DFT results

compound	case	method	remark	mixing energy relative to isostructural Sn$_3$S$_5$Se and Ge$_3$S$_5$Se sheets [meV/atom]
GeS$_5$SeSn$_2$	2D sheet	MACE-MPA-0 (machine-learned potential)	doubtful: the cell and its end members may not have kept one structure	6.155